Simulation summary

| Crystal | Space group | System | Theory | Remark | Result |
|---|---|---|---|---|---|
| tetragonal ordered Ge₀.₅Si₀.₅C | P4̄m2, no. 115 | - | PBEsol on HSE06 bands + SOC | doubtful | hole mobility at 300 K (in the strained plane, on average) 401.8 cm²/(V s); hole mobility at 300 K (normal to the strained plane) 393.7 cm²/(V s) |
| trigonal ordered Zr₀.₅Ti₀.₅S₂ | P3̄m1, no. 164 | -0.75% (0001) biaxial strain | PBEsol on HSE06 bands + SOC | doubtful | hole mobility at 300 K (in the strained plane, on average) 20.80 cm²/(V s) |
| tetragonal ordered Sc₀.₅In₀.₅N | P4/nmm, no. 129 | - | PBEsol on HSE06 bands + SOC | doubtful | hole mobility at 300 K (in the strained plane, on average) 158.0 cm²/(V s) |